PBEsol gives Bi3In4Au3(11-20) [P3m1] (d_slab = 6.7 Å) (remark: doubtful) a near-Fermi-level density of states (DOS, window half-width ≈ 0.2 eV) of 0.275 states/eV per atom.